According to scalar-relativistic r2SCAN, an isolated Ru⁰–Ba⁰ atom pair (μ < 0 if Ba is δ−, lowest-energy electronic solution found) has a dipole moment (0.35 Å apart) of -4.64 D, a dipole moment (0.4 Å apart) of -4.90 D, a dipole moment (0.45 Å apart) of -4.37 D, a dipole moment (0.5 Å apart) of -3.10 D, a dipole moment (0.6 Å apart) of 0.82 D and a dipole moment (0.7 Å apart) of 0.36 D.